Calculated properties

- TaAuZn in P63/mmc, hexagonal: r2SCAN formation energy -0.05 eV/atom